DFT results

Crystal & Functional & Remark & Highest Γ-point phonon frequency including LO-TO splitting [1/cm] \\
\hline
hcp Zn & r2SCAN0 & the same as without the splitting, since it has no polar mode & 131 \\